tetragonal (P42/nmc) Hf0.5Zr0.5O2 co-doped with Gd on 6.25% and Ce on 3.12% of the cation sites, with compensating vacancies on 1.56% of the O sites, fully relaxed, single Zr15Hf14Gd2CeO63 SQS by r²SCAN+rVV10 → average Z*_Born(Gd) 4.07 e, average Z*_Born(Hf) 5.26 e, average Z*_Born(Zr) 5.39 e, average Z*_Born(Ce) 5.30 e, average Z*_Born(O) -2.67 e
tetragonal (P42/nmc) ZrO2 co-doped with Gd on 6.25% and Sc on 6.25% of the cation sites, with compensating vacancies on 3.12% of the O sites, fully relaxed, single Zr28Gd2Sc2O62 SQS by r²SCAN+rVV10 → average Z*_Born(Gd) 4.06 e, average Z*_Born(Zr) 5.39 e, average Z*_Born(Sc) 3.95 e, average Z*_Born(O) -2.69 e
tetragonal (P42/nmc) phase of ZrO2 doped with Gd on 6.25% of cation sites, with 1.56% of the O sites vacant for charge compensation, εxx = εyy = +3% referred to the polar phase's (001) plane, this phase's own lowest-energy orientation, one SQS realization, Zr30Gd2O63 by r²SCAN+rVV10 (remark: the tetragonal cell is distorted, and is tetragonal only on average) → average Z*_Born(Gd) 4.02 e, average Z*_Born(Zr) 5.29 e, average Z*_Born(O) -2.64 e
polar orthorhombic (Pca21) HfO2 with Gd on 6.25% of the cation sites, Sc on 6.25% of the cation sites and compensating vacancies on 3.12% of the O sites, stress-free, one quasi-random Hf28Gd2Sc2O62 cell by r²SCAN+rVV10 → average Z*_Born(Gd) 3.99 e, average Z*_Born(Hf) 5.14 e, average Z*_Born(Sc) 3.95 e, average Z*_Born(O) -2.58 e
tetragonal (P42/nmc) phase of Hf0.5Zr0.5O2 doped with Gd on 12.5% of cation sites, with 3.12% of the O sites vacant for charge compensation, εxx = εyy = +2% referred to the polar phase's (111) plane, this phase's own lowest-energy orientation, one SQS realization, Hf14Zr14Gd4O62 by r²SCAN+rVV10 (remark: the tetragonal cell is distorted, and is tetragonal only on average) → average Z*_Born(Gd) 4.03 e, average Z*_Born(Hf) 5.20 e, average Z*_Born(Zr) 5.30 e, average Z*_Born(O) -2.63 e
HfO2:Gd (Pca2₁, 6.25% cation-site substitution, 1.56% of O sites vacant for charge balance), (111)-oriented film at +1% biaxial strain, single Hf30Gd2O63 special quasirandom structure by r²SCAN+rVV10 → average Z*_Born(Gd) 4.01 e, average Z*_Born(Hf) 5.17 e, average Z*_Born(O) -2.59 e
tetragonal (P42/nmc) phase of Hf0.5Zr0.5O2 doped with Gd on 6.25% of cation sites, with 1.56% of the O sites vacant for charge compensation, εxx = εyy = -3% referred to the polar phase's (001) plane, this phase's own lowest-energy orientation, one SQS realization, Hf15Zr15Gd2O63 by r²SCAN+rVV10 → average Z*_Born(Gd) 4.05 e, average Z*_Born(Hf) 5.26 e, average Z*_Born(Zr) 5.42 e, average Z*_Born(O) -2.67 e
tetragonal (P42/nmc) HfO2 with Gd on 6.25% of the cation sites and Ta on 6.25% of the cation sites, stress-free, one quasi-random Hf28Gd2Ta2O64 cell by r²SCAN+rVV10 (remark: the tetragonal cell is distorted, and is tetragonal only on average) → average Z*_Born(Gd) 4.07 e, average Z*_Born(Hf) 5.28 e, average Z*_Born(Ta) 6.19 e, average Z*_Born(O) -2.63 e
gadolinium and tantalum co-doped ZrO2, monoclinic P21/c polymorph, 12.5% and 12.5% of cation sites respectively, fully relaxed, single Zr24Gd4Ta4O64 SQS by r²SCAN+rVV10 → average Z*_Born(Gd) 4.01 e, average Z*_Born(Zr) 5.32 e, average Z*_Born(Ta) 6.33 e, average Z*_Born(O) -2.64 e
monoclinic (P21/c) Hf0.5Zr0.5O2 with Gd on 3.12% and Sc on 3.12% of cation sites and compensating vacancies on 1.56% of O sites, fully relaxed, single Hf15Zr15GdScO63 SQS by r²SCAN+rVV10 → average Z*_Born(Gd) 3.98 e, average Z*_Born(Hf) 5.15 e, average Z*_Born(Zr) 5.23 e, average Z*_Born(Sc) 3.80 e, average Z*_Born(O) -2.60 e
tetragonal (P42/nmc) phase of ZrO2 doped with Gd on 6.25% of cation sites, with 1.56% of the O sites vacant for charge compensation, fully relaxed, single Zr30Gd2O63 SQS by r²SCAN+rVV10 → average Z*_Born(Gd) 4.07 e, average Z*_Born(Zr) 5.43 e, average Z*_Born(O) -2.71 e
monoclinic (P21/c) HfO2 with Gd on 12.5% and Si on 6.25% of cation sites and compensating vacancies on 3.12% of O sites, fully relaxed, single Hf26Gd4Si2O62 SQS by r²SCAN+rVV10 → average Z*_Born(Gd) 3.94 e, average Z*_Born(Hf) 5.05 e, average Z*_Born(Si) 3.75 e, average Z*_Born(O) -2.49 e
monoclinic (P21/c) HfO2 with Gd on 6.25% and Ti on 3.12% of cation sites and compensating vacancies on 1.56% of O sites, fully relaxed, single Hf29Gd2TiO63 SQS by r²SCAN+rVV10 → average Z*_Born(Gd) 3.99 e, average Z*_Born(Hf) 5.12 e, average Z*_Born(Ti) 4.63 e, average Z*_Born(O) -2.56 e
gadolinium and niobium co-doped HfO2, monoclinic P21/c polymorph, 12.5% and 12.5% of cation sites respectively, fully relaxed, single Hf24Gd4Nb4O64 SQS by r²SCAN+rVV10 → average Z*_Born(Gd) 3.98 e, average Z*_Born(Hf) 5.21 e, average Z*_Born(Nb) 6.20 e, average Z*_Born(O) -2.59 e
ZrO2:Gd (Pca2₁, 12.5% cation-site substitution, 3.12% of O sites vacant for charge balance), (111)-oriented film at +2% biaxial strain, single Zr28Gd4O62 special quasirandom structure by r²SCAN+rVV10 (remark: the polar phase is strongly distorted; a more distorted form of the stress-free polar phase is lower) → average Z*_Born(Gd) 4.04 e, average Z*_Born(Zr) 5.30 e, average Z*_Born(O) -2.66 e
tetragonal (P42/nmc) Hf0.5Zr0.5O2 with Gd on 12.5% of the cation sites and compensating vacancies on 3.12% of the O sites, stress-free, one quasi-random Hf14Zr14Gd4O62 cell by r²SCAN+rVV10 (remark: the tetragonal cell is distorted, and is tetragonal only on average; nearer to cubic than to tetragonal) → average Z*_Born(Gd) 4.06 e, average Z*_Born(Hf) 5.24 e, average Z*_Born(Zr) 5.35 e, average Z*_Born(O) -2.65 e
polar orthorhombic (Pca21) Hf0.5Zr0.5O2 with Gd on 6.25% of the cation sites and F on 3.12% of the anion sites, stress-free, one quasi-random Hf15Zr15Gd2O62F2 cell by r²SCAN+rVV10 → average Z*_Born(Gd) 4.03 e, average Z*_Born(Hf) 5.22 e, average Z*_Born(Zr) 5.30 e, average Z*_Born(O) -2.62 e, average Z*_Born(F) -1.57 e